First-principles data

compound  symmetry  method  G-modulus [GPa]  tensile modulus [GPa]
tetragonal Sn2ThO4  I4/mmm  r2SCAN+rVV10  46  112
orthorhombic MoMn3CoN5  Cmc21  r2SCAN  87  230
tetragonal Bi3GdO6  P-4  r2SCAN  21  52
LiHfCu4  F-43m  r2SCAN  56  147
trigonal Zr5Te6  P-3m1  r2SCAN+rVV10  47  118
Cu2TeSe2  C2  r2SCAN+rVV10  25  67
SrRh6SbAs3  P-6m2  LDA  63  170
trigonal Be3Cu28Ge5  P31m  LDA  47  129
Re3Pt4  P63/m  r2SCAN  134  352
tetragonal CuNi2Nb  I4/mmm  r2SCAN  65  178
Pt3Te2  R-3m  r2SCAN+rVV10  16  45
LaAg2In  Fm-3m  r2SCAN  21  56